Simulation summary

bare Si₀.₅Ge₀.₅(100) in the p(2×2) buckled-dimer reconstruction, I atom (bonded to Si) of intact adsorbed SiH2I2, coverage 0.82 per nm² by r2SCAN ΔSCF on r2SCAN+rVV10 geometries (remark: not checked against measurements; one random arrangement of the alloy; at best metastable, as a reacted form is lower) → I 3d5/2 binding-energy shift excluding final-state relaxation, relative to I bound to Si in gaseous SiH₂I₂ 0.75 eV